Computed values

Formula	Symmetry	Method	Real relative permittivity (n² − k²) at 633 nm	Imaginary permittivity ε″ at 633 nm
ScCoPdGa	F-43m	r2SCAN	-0.15	14
NdCoSi	P4/nmm	r2SCAN	4.1	17
SrAu2ZnGe	Imm2, orthorhombic	r2SCAN	1.6	26
CaCu4Al8	I4/mmm	r2SCAN	-4.7	39